Calculated properties

Ni19Ge12 (#5) / DFT (r2SCAN) (remark: another defect is cheaper) / minimum anti-site pair energy: 2.08 eV
Mn10Ge3Si3 (Amm2), elements: metals / DFT (r2SCAN) / minimum anti-site pair energy: -0.09 eV
LaLuO2 (#166) / DFT (r2SCAN) / minimum anti-site pair energy: 2.26 eV
Zr2Te (#62) / DFT (r2SCAN) / minimum anti-site pair energy: 2.64 eV
CaNdBi (#139) / r2SCAN+rVV10 / minimum anti-site pair energy: 0.31 eV
ZrNiCd (#189), elements: metals / DFT (r2SCAN) / minimum anti-site pair energy: 0.27 eV
Ni5AsTe2 (I4/mmm) / r2SCAN+rVV10 (remark: another defect is cheaper) / minimum anti-site pair energy: 1.06 eV
Mg2ZrIn3 (P4/mmm), elements: metals / DFT (r2SCAN) / minimum anti-site pair energy: -0.10 eV
La3HfBi5 (#193), elements: metals / DFT (r2SCAN) / minimum anti-site pair energy: 2.67 eV
Ta2Re3Mn (P63/mmc) / DFT (r2SCAN) / minimum anti-site pair energy: 0.20 eV
HoIr (#221) / DFT (r2SCAN) / minimum anti-site pair energy: 4.78 eV
Mn2Al2As (#12) / DFT (r2SCAN) / minimum anti-site pair energy: 0.03 eV
Fe11Ru5 (P4/mmm) / DFT (r2SCAN) / minimum anti-site pair energy: -0.03 eV
CsCl-type TiCo / DFT (r2SCAN) / minimum anti-site pair energy: 2.48 eV
Ag4Hg3Sn2Se9 (#1) / r2SCAN+rVV10 / minimum anti-site pair energy: 0.09 eV
Ag3BiTe3 (#148) / DFT (r2SCAN) (remark: another defect is cheaper) / minimum anti-site pair energy: 0.91 eV